Simulation summary

The reaction N-H* + HfCpCl3 → N-HfCl3* + CpH (HfCpCl3 = trichloro(cyclopentadienyl)hafnium) on amorphous Si3N4 with 4.3 NH2 and 4.3 NH per nm² (1.16 nm² cell) was studied in r2SCAN+rVV10 (remark: one patch of a glass that a learned potential made; the slab has a lower form), where its q_Bader of the reacting N atom at the transition state equals -1.68 e, its q_Bader of the reacting H atom at the transition state equals 0.33 e and its q_Bader of the reacting Hf atom at the transition state equals 2.51 e.